Formula; Space group; Case; Theory; Result
monoclinic TaHf2Ca3N6 (100) surface; #12; slab thickness = 6.9 Å; r2SCAN; "average nearest-neighbor distance 2.193 angstrom; slab thickness d between the centres of the outermost atoms 4.822 angstrom; separation of the closest pair of atoms 2.095 angstrom"
HfPt2S3Se3; Cm; sheet, 1 layer; HSE06+D3; "average nearest-neighbor distance 2.444 angstrom; vertical distance between the top and bottom atoms 3.270 angstrom; lattice parameter a 3.620 angstrom; lattice parameter b 18.13 angstrom"
Ti3MoSi4; Cmc21; (010) surface, 9.9 Å film; r2SCAN; "average nearest-neighbor distance 2.443 angstrom; slab thickness d between the centres of the outermost atoms 9.065 angstrom; separation of the closest pair of atoms 2.344 angstrom"
rhombohedral Sn4CuNi2 (10-11) surface; #166; slab thickness = 7.1 Å; r2SCAN; "average nearest-neighbor distance 2.547 angstrom; slab thickness d between the centres of the outermost atoms 5.485 angstrom; separation of the closest pair of atoms 2.455 angstrom"
La3AuAg3; Imm2; (100) surface, 7.4 Å film; r2SCAN; "average nearest-neighbor distance 2.930 angstrom; slab thickness d between the centres of the outermost atoms 5.770 angstrom; separation of the closest pair of atoms 2.777 angstrom"
tetragonal Ga5PAs4 (100) surface; #119; slab thickness = 4.0 Å; HSE06; "average nearest-neighbor distance 2.368 angstrom; slab thickness d between the centres of the outermost atoms 3.739 angstrom; separation of the closest pair of atoms 2.282 angstrom"
orthorhombic SnPtS (100) surface; #29; slab thickness = 15.3 Å; HSE06; "average nearest-neighbor distance 2.442 angstrom; slab thickness d between the centres of the outermost atoms 13.70 angstrom; separation of the closest pair of atoms 2.350 angstrom"
trigonal Hf2ScN3 (10-10) surface; #164; slab thickness = 5.5 Å; r2SCAN; "average nearest-neighbor distance 2.011 angstrom; slab thickness d between the centres of the outermost atoms 4.255 angstrom; separation of the closest pair of atoms 1.947 angstrom"